Computed values

## extra H atom at an interstitial site near the amorphous ZrO2/amorphous SiO2 interface, d = 0.8 Å from interface 1 into a-SiO2, bonding: 1 O (q = +1), 1 Zr (q = -1)
hybrid DFT (HSE06) results
remark: one site in one model; the H stays a proton, with its electrons on the stack's own atoms; this method missed its lab check
isotropic Zr-91 hyperfine coupling of the atom with the most spin (charge state 0): -109.9 MHz

## near-interfacial V_O in an amorphous ZrO2/Al2O3 bilayer, both layers amorphous, site in the amorphous ZrO2 film, 5.4 Å off interface 1, CN = 3 (Zr)
hybrid DFT (HSE06) results
remark: one site in one model; this method missed its lab check
isotropic Zr-91 hyperfine coupling of the atom with the most spin (charge state +1): -91.9 MHz

## O vacancy near the o-Hf0.5Zr0.5O2(100)/a-SiO2 interface, interface 1, 0.7 Å deep in orthorhombic Hf0.5Zr0.5O2, 1 bonds to Hf and 1 to Zr
hybrid DFT (HSE06) results
remark: one site in one model; this method missed its lab check
isotropic Zr-91 hyperfine coupling of the atom with the most spin (charge state +1): -210.6 MHz